First-principles data

r2SCAN gives the interstitial-substitutional N-P pair (P on the Ru site) in hexagonal Ru (P63/mmc) (96-site supercell) (remark: not checked against measurements; the interaction reaches far, so further shells and periodic images may matter) a binding energy (of the most stable configuration found, positive if they attract) of 1.155 eV.

PBEsol on rescaled r²SCAN geometries gives the Mn-Mn pair (Mn on Al's site) in Al (Fm-3m) (108-site supercell, 4.87 Å apart, on lattice sites 4.88 Å apart, sharing 2 host neighbours, antiparallel moments) (remark: the same calculation in r2SCAN missed its lab check on indium's pairs in Cu and Ag; may not be converged with the k-mesh) a binding energy (positive if they attract) of 0.073 eV.

r2SCAN gives the Cu_Mo-B_i pair in cubic Mo (Im-3m) (108-site supercell) (remark: not checked against measurements; the interaction reaches far, so further shells and periodic images may matter) a binding energy (of the most stable configuration found, positive if they attract) of 1.052 eV.

r2SCAN predicts that the Rh-F pair (Rh on Cu's site and F on Cu's site) in Cu (Fm-3m) (108-site supercell, 4.02 Å apart, on lattice sites 3.57 Å apart, sharing no host neighbours) (remark: this method missed its lab check on indium's pairs in Cu and Ag) has a binding energy (positive if they attract) of 0.021 eV.